Ti₅Mo₃C₂N₂ [C2], +4.5% shear, axes [100] and [010]; DFT (r2SCAN); mean nearest-neighbour (NN) spacing: 2.062 Å; minimum distance from N to its nearest neighbors: 2.030 Å; largest N–ligand distance in the first coordination shell: 2.177 Å
Al4N2AsSb [Pmm2], +2% biaxial strain in the (100) plane, other dimensions held; DFT (r2SCAN) (remark: doubtful: the k-mesh, or the interpolation on it, may be too coarse); mean nearest-neighbour (NN) spacing: 2.112 Å; minimum distance from Sb to its nearest neighbors: 2.635 Å; largest Sb–ligand distance in the first coordination shell: 2.785 Å
MgCdHg₂Se₄ [I-42m], +3% (110) biaxial strain, out-of-plane dimension fixed; hybrid DFT (HSE06); mean nearest-neighbour (NN) spacing: 2.665 Å; minimum distance from Hg to its nearest neighbors: 2.718 Å; largest Hg–ligand distance in the first coordination shell: 2.733 Å
SrNiO₂ [Cmcm], using the SrZnO₂ cell parameters; DFT (r2SCAN); mean nearest-neighbour (NN) spacing: 2.094 Å; average nearest-neighbor distance at the 4-coordinate Ni site: 1.955 Å
In₇BiO₁₂ [P1], using the BiSb₇O₁₂ cell parameters; rev-vdW-DF2; mean nearest-neighbour (NN) spacing: 2.139 Å; first-shell ⟨d⟩ at the In site: 2.185 Å
Ta₂Co [I4/mcm], +3% strain along [110], no Poisson relaxation; DFT (r2SCAN); mean nearest-neighbour (NN) spacing: 2.580 Å; minimum distance from Co to its nearest neighbors: 2.484 Å; largest Co–ligand distance in the first coordination shell: 2.649 Å
LiLa2O3H [Immm], +4.5% shear strain between [100] and [010]; hybrid DFT (HSE06); mean nearest-neighbour (NN) spacing: 2.112 Å; minimum distance from H to its nearest neighbors: 1.778 Å; largest H–ligand distance in the first coordination shell: 1.778 Å
Au₄Ga₃Sb [I4/mmm], using the Au₄Sn₃Sb cell parameters; DFT (r2SCAN); mean nearest-neighbour (NN) spacing: 2.787 Å; average nearest-neighbor distance at the 6-coordinate Ga site: 2.832 Å
pentatantalum trisilicide [I4/mcm], using the Pu₅Si₃ cell parameters; DFT (PBEsol); mean nearest-neighbour (NN) spacing: 2.802 Å; first-shell ⟨d⟩ at the Ta site: 3.229 Å
MnAl₆Ge₂ [P-62m], using the MnAl₆Sn₂ cell parameters; DFT (PBEsol); mean nearest-neighbour (NN) spacing: 2.598 Å; average nearest-neighbor distance at the 9-coordinate Ge site: 2.899 Å
Ta4RhNi [I422], on the lattice of Ta4RhSn; DFT (PBEsol); mean nearest-neighbour (NN) spacing: 2.699 Å; average nearest-neighbor distance at the 10-coordinate Ni site: 2.716 Å
K₂CuAuCl₆ [I4/mmm], +1.5% (001) biaxial strain, out-of-plane dimension fixed; hybrid DFT (HSE06); mean nearest-neighbour (NN) spacing: 2.536 Å; minimum distance from K to its nearest neighbors: 3.675 Å; largest K–ligand distance in the first coordination shell: 3.717 Å
SnPt₂S₃Se₃ [P3m1], -2.4% (0001) biaxial strain, out-of-plane dimension fixed; HSE06+D3; mean nearest-neighbour (NN) spacing: 2.471 Å; minimum distance from Sn to its nearest neighbors: 2.628 Å; largest Sn–ligand distance in the first coordination shell: 2.632 Å
BaPtO3 [P63/mmc], on the lattice of BaNiO3; hybrid DFT (HSE06); mean nearest-neighbour (NN) spacing: 2.156 Å; average nearest-neighbor distance at the 6-coordinate Pt site: 1.990 Å
GeBiS [C2/m], on the lattice of GeSbS; r2SCAN+rVV10; mean nearest-neighbour (NN) spacing: 2.415 Å; average nearest-neighbor distance at the 2-coordinate Bi site: 2.775 Å
Ba2CdSe2F2 [P-4m2], +2.4% shear strain between [100] and [001]; hybrid DFT (HSE06); mean nearest-neighbour (NN) spacing: 2.653 Å; minimum distance from Ba to its nearest neighbors: 2.624 Å; largest Ba–ligand distance in the first coordination shell: 2.654 Å
Mo₂Cu₃Ni₃ [P-6m2], +1.2% shear, axes [0001] and [11-20]; DFT (r2SCAN); mean nearest-neighbour (NN) spacing: 2.540 Å; minimum distance from Cu to its nearest neighbors: 2.514 Å; largest Cu–ligand distance in the first coordination shell: 2.663 Å
CoPd₇ [Fm-3m], using the CoFe₇ cell parameters; DFT (r2SCAN); mean nearest-neighbour (NN) spacing: 2.565 Å; average nearest-neighbor distance at the 12-coordinate Pd site: 2.565 Å
CoRuCuAl₂ [P4mm], +1.8% shear, axes [001] and [100]; DFT (r2SCAN); mean nearest-neighbour (NN) spacing: 2.483 Å; minimum distance from Cu to its nearest neighbors: 2.485 Å; largest Cu–ligand distance in the first coordination shell: 3.147 Å
Ga₄Sb₃As₇ [R3], using the Ga₄Al₃As₇ cell parameters; DFT (r2SCAN); mean nearest-neighbour (NN) spacing: 2.447 Å; average nearest-neighbor distance at the 4-coordinate Sb site: 2.682 Å
TaHg₃ [P-6m2], using the TaAu₃ cell parameters; DFT (PBEsol); mean nearest-neighbour (NN) spacing: 2.861 Å; average nearest-neighbor distance at the 12-coordinate Hg site: 2.899 Å
Ta₄AuC₂As [P-6m2], +1.6% (0001) biaxial strain, out-of-plane dimension fixed; DFT (r2SCAN); mean nearest-neighbour (NN) spacing: 2.359 Å; minimum distance from Ta to its nearest neighbors: 2.205 Å; largest Ta–ligand distance in the first coordination shell: 2.240 Å
RuAl₂ [I4/mmm], +1.5% (100) biaxial strain, out-of-plane dimension fixed; DFT (r2SCAN); mean nearest-neighbour (NN) spacing: 2.604 Å; minimum distance from Ru to its nearest neighbors: 2.604 Å; largest Ru–ligand distance in the first coordination shell: 3.168 Å
Lu₆Se₅ [C2/m], using the Sc₆Se₅ cell parameters; DFT (PBEsol); mean nearest-neighbour (NN) spacing: 2.677 Å; average nearest-neighbor distance at the 5-coordinate Lu site: 2.695 Å